Computed values

We ran HISS on ordered Al<sub>0.25</sub>In<sub>0.75</sub>N [P-43m] (on the lattice of ScIn3N4) and found that its computed smallest direct gap is 1.934 eV.
We ran vdW-DF3-opt2 on MgCdPd<sub>3</sub>Si [R3m] (-1.6% uniaxial strain along [1-100]) and found that its volume is 16 Å³ per atom.